With r2SCAN+rVV10, we obtain for bismuthyl nitrate (space group Pcca, #54) a quadrupole coupling size (N) of 0.631 MHz and a highest NQR line (N) of 0.554 MHz.